[rev-vdW-DF2] an adlayer of PF3 on Si-terminated IrSi(011) (axes b < a < c), 1.57 nm² cell (remark: not checked against measurements): mean adsorption energy per adsorbate (negative if bound) (0.6 per nm²) = -1.30 eV, mean adsorption energy per adsorbate (negative if bound) (1.3 per nm²) = -1.31 eV, mean adsorption energy per adsorbate (negative if bound) (1.9 per nm²) = -1.31 eV, mean adsorption energy per adsorbate (negative if bound) (2.5 per nm²) = -1.31 eV, mean adsorption energy per adsorbate (negative if bound) (3.2 per nm²) = -1.24 eV, mean adsorption energy per adsorbate (negative if bound) (3.8 per nm²) = -1.19 eV
[rev-vdW-DF2] adsorbed layer of NO on Si-terminated C54-TiSi₂(111), A = 1.36 nm² (remark: not checked against measurements): mean adsorption energy per adsorbate (negative if bound) (0.7 per nm²) = -2.67 eV, mean adsorption energy per adsorbate (negative if bound) (2.9 per nm²) = -2.65 eV, mean adsorption energy per adsorbate (negative if bound) (4.4 per nm²) = -2.59 eV
[rev-vdW-DF2] CH₃ adlayer on the Co/Si-terminated CoSi(100) surface, A = 1.17 nm² (remark: not checked against measurements; the surface itself rearranges; at best metastable in rev-vdW-DF2): mean adsorption energy per adsorbate (negative if bound) (13.7 per nm²) = -1.08 eV
[optB88-vdW//rev-vdW-DF2] Zn/Ru(0001) adlayer system with atomic Zn, A = 1.02 nm² (remark: not checked against measurements): mean adsorption energy per adsorbate (negative if bound) (1.0 per nm²) = -1.59 eV, mean adsorption energy per adsorbate (negative if bound) (15.7 per nm²) = -1.82 eV
[RPBE//rev-vdW-DF2] CO-covered Si-terminated ZrSi₂(021) (c < a < b setting), A = 0.92 nm² (remark: not checked against measurements): mean adsorption energy per adsorbate (negative if bound) (1.1 per nm²) = -0.70 eV, mean adsorption energy per adsorbate (negative if bound) (4.4 per nm²) = -0.68 eV, mean adsorption energy per adsorbate (negative if bound) (6.6 per nm²) = -0.66 eV, mean adsorption energy per adsorbate (negative if bound) (8.7 per nm²) = -0.46 eV, mean adsorption energy per adsorbate (negative if bound) (10.9 per nm²) = -0.28 eV
[r2SCAN+rVV10//rev-vdW-DF2] an adlayer of NH3 on Mo(321), 1.11 nm² cell (remark: a forced packing, past saturation): mean adsorption energy per adsorbate (negative if bound) (10.8 per nm²) = -0.54 eV
[rev-vdW-DF2] NO/Cu(111), A = 0.9 nm² (remark: lies above a mixture of thinner and denser layers in rev-vdW-DF2): mean adsorption energy per adsorbate (negative if bound) (15.5 per nm²) = -0.96 eV
[rev-vdW-DF2] NO adlayer on the Al/Rh-terminated RhAl(110) surface, A = 1.01 nm² (remark: not checked against measurements; at best metastable in rev-vdW-DF2; lies above a mixture of thinner and denser layers in rev-vdW-DF2): mean adsorption energy per adsorbate (negative if bound) (12.9 per nm²) = -1.33 eV
[r2SCAN+rVV10//rev-vdW-DF2] C₆H₆ adlayer on Al-terminated Al₃Ti(110), A = 1.4 nm² (remark: not checked against measurements): mean adsorption energy per adsorbate (negative if bound) (0.7 per nm²) = -0.52 eV, mean adsorption energy per adsorbate (negative if bound) (1.4 per nm²) = -0.51 eV, mean adsorption energy per adsorbate (negative if bound) (2.1 per nm²) = -0.50 eV
[r2SCAN+rVV10//rev-vdW-DF2] an adlayer of atomic Zn on Ni(111), 0.85 nm² cell (remark: not checked against measurements): mean adsorption energy per adsorbate (negative if bound) (1.2 per nm²) = -1.83 eV, mean adsorption energy per adsorbate (negative if bound) (11.8 per nm²) = -2.18 eV, mean adsorption energy per adsorbate (negative if bound) (14.2 per nm²) = -2.20 eV, mean adsorption energy per adsorbate (negative if bound) (16.5 per nm²) = -2.22 eV, mean adsorption energy per adsorbate (negative if bound) (18.9 per nm²) = -2.24 eV
[optB88-vdW//rev-vdW-DF2] adlayer of vtms on Al-terminated θ-CuAl2(001), 1.83 nm² cell, vtms: vinyltrimethylsilane, SiC5H12 (remark: not checked against measurements; the surface itself rearranges; a forced packing, past saturation): mean adsorption energy per adsorbate (negative if bound) (3.3 per nm²) = -1.29 eV, mean adsorption energy per adsorbate (negative if bound) (3.8 per nm²) = -0.91 eV, mean adsorption energy per adsorbate (negative if bound) (4.4 per nm²) = -0.17 eV
[RPBE//rev-vdW-DF2] an adlayer of CH3 on Al-terminated γ-TiAl(110), 1.37 nm² cell (remark: not checked against measurements; the surface itself rearranges; at best metastable in rev-vdW-DF2): mean adsorption energy per adsorbate (negative if bound) (8.8 per nm²) = -1.39 eV, mean adsorption energy per adsorbate (negative if bound) (11.7 per nm²) = -1.19 eV, mean adsorption energy per adsorbate (negative if bound) (14.6 per nm²) = -0.71 eV
[r2SCAN+rVV10//rev-vdW-DF2] CO/Rh(111), A = 1.01 nm² (remark: the surface itself rearranges; a forced packing, past saturation; the slab's lower magnetic state isn't used): mean adsorption energy per adsorbate (negative if bound) (16.9 per nm²) = -1.26 eV
[RPBE//rev-vdW-DF2] adlayer of COD on Pt(111), 1.69 nm² cell, cod: 1,5-cyclooctadiene (remark: not checked against measurements): mean adsorption energy per adsorbate (negative if bound) (0.6 per nm²) = -0.25 eV, mean adsorption energy per adsorbate (negative if bound) (1.2 per nm²) = -0.09 eV, mean adsorption energy per adsorbate (negative if bound) (1.8 per nm²) = 0.02 eV, mean adsorption energy per adsorbate (negative if bound) (3.0 per nm²) = -0.12 eV
[RPBE//rev-vdW-DF2] CH₃ adlayer on the N/Ti-terminated TiN(100) surface, A = 1.07 nm² (remark: not checked against measurements): mean adsorption energy per adsorbate (negative if bound) (0.9 per nm²) = -1.46 eV, mean adsorption energy per adsorbate (negative if bound) (2.8 per nm²) = -1.42 eV, mean adsorption energy per adsorbate (negative if bound) (5.6 per nm²) = -1.31 eV, mean adsorption energy per adsorbate (negative if bound) (6.5 per nm²) = -1.23 eV, mean adsorption energy per adsorbate (negative if bound) (7.5 per nm²) = -1.13 eV, mean adsorption energy per adsorbate (negative if bound) (8.4 per nm²) = -1.00 eV
[rev-vdW-DF2] NO/Ir(211), A = 1.09 nm²: mean adsorption energy per adsorbate (negative if bound) (12.8 per nm²) = -2.00 eV, mean adsorption energy per adsorbate (negative if bound) (13.7 per nm²) = -1.89 eV, mean adsorption energy per adsorbate (negative if bound) (14.6 per nm²) = -1.78 eV, mean adsorption energy per adsorbate (negative if bound) (16.4 per nm²) = -1.60 eV
[RPBE//rev-vdW-DF2] an adlayer of PF3 on Ni/Si-terminated NiSi(111), 1.16 nm² cell (remark: not checked against measurements; the surface itself rearranges; at best metastable in rev-vdW-DF2; a forced packing, past saturation): mean adsorption energy per adsorbate (negative if bound) (6.0 per nm²) = 0.57 eV
[rev-vdW-DF2] an adlayer of NO on Al-terminated Al3Ta(110), 1.4 nm² cell (remark: not checked against measurements; the surface itself rearranges; at best metastable in rev-vdW-DF2; lies above a mixture of thinner and denser layers in rev-vdW-DF2): mean adsorption energy per adsorbate (negative if bound) (4.3 per nm²) = -2.42 eV
[optB88-vdW//rev-vdW-DF2] adsorbed C₆H₆ on the Ru/Si-terminated (110) surface of CsCl-type RuSi, A = 0.97 nm² (remark: not checked against measurements; at best metastable in rev-vdW-DF2; a forced packing, past saturation): mean adsorption energy per adsorbate (negative if bound) (3.1 per nm²) = 0.18 eV, mean adsorption energy per adsorbate (negative if bound) (4.1 per nm²) = 1.04 eV
[optB88-vdW//rev-vdW-DF2] NO adlayer on the Al/Sc-terminated Al₃Sc(111) surface, A = 1.16 nm² (remark: not checked against measurements; at best metastable in rev-vdW-DF2): mean adsorption energy per adsorbate (negative if bound) (6.9 per nm²) = -2.91 eV
[rev-vdW-DF2] NO/PtSi(011), Si-terminated (axes b < a < c), A = 1.58 nm² (remark: not checked against measurements): mean adsorption energy per adsorbate (negative if bound) (0.6 per nm²) = -1.42 eV, mean adsorption energy per adsorbate (negative if bound) (2.5 per nm²) = -1.45 eV, mean adsorption energy per adsorbate (negative if bound) (3.8 per nm²) = -1.43 eV, mean adsorption energy per adsorbate (negative if bound) (5.1 per nm²) = -1.44 eV
[rev-vdW-DF2] an adlayer of chd on Al-terminated RuAl(100), 1.61 nm² cell, chd: 1,3-cyclohexadiene (remark: not checked against measurements; a forced packing, past saturation): mean adsorption energy per adsorbate (negative if bound) (3.1 per nm²) = -1.26 eV, mean adsorption energy per adsorbate (negative if bound) (4.3 per nm²) = -0.45 eV, mean adsorption energy per adsorbate (negative if bound) (5.0 per nm²) = -0.04 eV, mean adsorption energy per adsorbate (negative if bound) (5.6 per nm²) = 0.37 eV
[optB88-vdW//rev-vdW-DF2] NO adlayer on Si-terminated TaSi₂(101̄2), A = 1.53 nm² (remark: not checked against measurements; the surface itself rearranges; at best metastable in rev-vdW-DF2; lies above a mixture of thinner and denser layers in rev-vdW-DF2): mean adsorption energy per adsorbate (negative if bound) (8.5 per nm²) = -1.99 eV
[optB88-vdW//rev-vdW-DF2] CH₃ adlayer on the Si/Ti-terminated Ti₅Si₃(0001) surface, A = 1.44 nm² (remark: not checked against measurements): mean adsorption energy per adsorbate (negative if bound) (2.8 per nm²) = -2.78 eV